Calculated properties

formula & space group & case & functional & remark & ballistic conductance at E − E$_{F}$ = -0.2 eV [G₀] & ballistic conductance at E − E$_{F}$ = -0.1 eV [G₀] & ballistic conductance at E − E$_{F}$ = +0.1 eV [G₀] & ballistic conductance at E − E$_{F}$ = +0.2 eV [G₀] \\
\hline
rhenium (Re) & P6$_{3}$/mmc & isolated [2$\bar{1}$$\bar{1}$0] nanowire with a diameter of 0.45 nm, made, 3 atoms per unit cell, T = 300 K, transport along the wire axis & DFT (r2SCAN) & not checked against measurements; magnetic here, unlike the bulk, perhaps spuriously; functionals differ widely on its moments; another spin state competes & 3.23 & 3.01 & 3.12 & 3.28 \\